Computed values

crystal, symmetry, system, functional, remark, result
CCHCH2O* + O* → CCHCHO* + OH* on Co(0001), -, -, harmonic transition-state theory on rev-vdW-DF2, this method missed its lab check on barriers, "log10 of the forward rate constant in s⁻¹ (200 °C, per site at unit coverages) 2.8; log10 of the forward rate constant in s⁻¹ (300 °C, per site at unit coverages) 4.6; log10 of the forward rate constant in s⁻¹ (400 °C, per site at unit coverages) 5.9; log10 of the backward rate constant in s⁻¹ (300 °C, per site at unit coverages) 4.2"
gas-phase reaction Mo(NtBu)2I2 → Mo(NtBu)2I + I, -, -, ωB97M-V//PBE0-D3(BJ), -, bond dissociation enthalpy at 298 K 266.0 kJ/mol; Gibbs energy of reaction at 298 K and 1 bar 221 kJ/mol; Gibbs energy of reaction at 500 K and 1 bar 189 kJ/mol; Gibbs energy of reaction at 700 K and 1 bar 158 kJ/mol
β-Si3N4(0001) with 6.0 OH and 6.0 NH per nm², -, "reaction Mo(CO)6 → Mo(CO)5* + CO, 1.50 nm² cell", r2SCAN+rVV10, this method missed its lab check on barriers; the slab has a lower form, activation barrier (from the adsorbed state) 1.50 eV; transition-state energy (relative to the separated reactants) 0.86 eV
amorphous In-Ga-Zn-O (In:Ga:Zn = 2:1:1), -, "Zn atom (bonded to 4 O; 3.73 Å from the defect) at an O vacancy (charge 0; the missing O was bonded to 1 In, 1 Ga and 1 Zn; nearest metals Zn at 1.5 Å, Ga at 1.7 Å, In at 2.1 Å, Ga at 2.9 Å and Zn at 3.5 Å)", LAK on r2SCAN geometries, such values missed their lab check; a learned potential made the glass, quadrupole coupling C_Q of ⁶⁷Zn 28.0 MHz
gas-phase dissociation BCl(NMe2) → BCl + NMe2, -, -, B2GP-PLYP-D3(BJ)//ωB97X-D3(BJ), not checked against measurements, bond dissociation energy at 0 K 3.79 eV
two-atom system of uncharged Cl and La in free space, -, "lowest state found, impact parameter b = 0, vs. E_cm", scalar-relativistic LDA, not checked against measurements, distance of closest approach (at 1 eV) 1.795 Å; distance of closest approach (at 3 eV) 1.740 Å; distance of closest approach (at 10 eV) 1.607 Å; distance of closest approach (at 30 eV) 1.404 Å; distance of closest approach (at 100 eV) 1.124 Å; distance of closest approach (at 300 eV) 0.845 Å
aqueous oxidation of the Ge-Ge bond of Ge(SiH3)2(OH)-GeH3 (a cluster model of SiGe) by HO2⁻, -, "3 additional explicit water molecules, 1 M etchant, single-step oxidation", LC-ωPBE-D3(BJ)/SMD//B3LYP-D4, this method missed its lab check; the change with temperature is unreliable; ωB97M-V's barriers for Ge and SiGe are far above those from measured etch rates, "log10 of the Eyring rate per bond in s⁻¹ (80 °C, 1 mol/L of etchant) -4.2"
adsorbate-free Ru(0001) surface, -, "ordered monolayer of the carboxylic acid C9H18O2 (R-COOH → RCOO* + ½ H2, R = octyl), surface density 4.54 molecules per nm², 2 in each cell", rev-vdW-DF2, this kind of calculation missed its lab check, "monolayer thickness (from the uncoated surface's top atom to the molecules', not counting H) 10.7 Å"
splitting of CH3N(CH)CH2CN(CH)CH3* into CH3N(CH)CCH2* + CH3NCH* on the mixed aluminum/cobalt-terminated CoAl(110) surface, -, -, harmonic transition-state theory on RPBE//rev-vdW-DF2, -, "log10 of the forward rate constant in s⁻¹ (200 °C) 8.2; log10 of the forward rate constant in s⁻¹ (300 °C) 9.0; log10 of the forward rate constant in s⁻¹ (400 °C) 9.6; log10 of the backward rate constant in s⁻¹ (300 °C, per site at unit coverages) -1.6"
"Zr-doped Pca21 HfO2, 50% of cation sites, with (100)-layered dopants occupying adjacent cation planes in sequence", -, "zero stress, Hf16Zr16O64 supercell, single domain, axis 1 ∥ long axis, axis 3 ∥ P (fluorite reference)", PBEsol, not checked against measurements, elastic constant C44 87 GPa; elastic constant C55 89 GPa; elastic constant C66 128 GPa
ZnF2 adsorbed on Mo(110), -, -, rev-vdW-DF2, "this method missed its lab check on binding energies; an adsorbate has partly split; some starts fell apart, so it may be short-lived", harmonic free energy of adsorption at 10 Pa (200 °C) -1.59 eV; harmonic free energy of adsorption at 10 Pa (300 °C) -1.36 eV; harmonic free energy of adsorption at 10 Pa (400 °C) -1.14 eV
Pb2ZrTiO6, R3m, "interstitial As, with the pure elements as reservoirs", HSE06, a lower state may be missing; an unsure finite-size correction; not checked against measurements, formation energy with Fermi level at valence band top (charge +5) -6.37 eV
a-InGaZnO4 model prepared by cooling at 270 K/ps, -, "O atom (bonded to 3 In and 1 Zn at 2.04 to 2.23 Å), quenched structure 6, no defects", HSE06 on r2SCAN geometries, such values missed their lab check; a learned potential made the glass, quadrupole coupling C_Q of ¹⁷O -3.80 MHz
Si/W(110) (single adatom), -, -, transition-state theory on PBEsol with r2SCAN+rVV10's prefactor, the same calculation in r2SCAN+rVV10 missed its lab check on barriers, rate per path of hopping in the easiest direction (25 °C) 0.12 s⁻¹; rate per path of hopping in the easiest direction (100 °C) 65 s⁻¹; rate per path of hopping in the easiest direction (250 °C) 87000 s⁻¹; rate per path of hopping in the easiest direction (400 °C) 4.7e+06 s⁻¹
reaction CoCl2(C2H4)(g) + e⁻ → CoCl2⁺(g) + C2H4(g) + 2e⁻, -, -, B2GP-PLYP-D3(BJ)//ωB97X-D3(BJ), not checked against measurements, thermochemical threshold energy at 0 K 11.16 eV
hafnium zirconate, Pc, "germanium atom occupying a hafnium lattice site, polar orthorhombic phase, Hf and Zr in alternate (001) planes, charge -1, spin 1/2, about C1 symmetry, nucleus: O with 1 Ge at 1.86 Å, 1 Hf at 2.14 Å and 1 Zr at 2.20 Å, 1.86 Å from the atom with the most spin", DD-PBE0 on HSE06 geometries, this charge is never the stable one, isotropic ¹⁷O hyperfine coupling a -71.7 MHz; axial ¹⁷O hyperfine coupling b (A∥ = a + 2b) -16.8 MHz; quadrupole coupling eQVzz/h of ¹⁷O -4.38 MHz; net spin on the atom (in its Voronoi cell) 0.100 electrons